DFT results

Task: estimate the r²SCAN result for the (100) surface of KNaPrNbO5 [P4/nmm] (ending in 2 O over KNaPrNbO) (remark: 4f levels left out).
Answer: computed surface electronic gap 3.42 eV

Task: estimate the r²SCAN result for LaMnN2 (100) [Pmmn] (outermost layer LaMnN2, subsurface LaMnN2).
Answer: E_surf 1.49 J m⁻²

Q: What does r²SCAN give for chalcopyrite CdSiAs2 (101) (outermost layer half a plane of As, subsurface Cd, from the bulk band edges)?
A: The VBM depth below vacuum is 4.74 eV.

Task: estimate the r²SCAN result for a neutral La vacancy in La2Ru3Ge5 [Ibam] (La-rich).
Answer: energy of formation with atoms fixed at their unrelaxed positions 5.04 eV and Δμ_tot 0.0 Bohr magnetons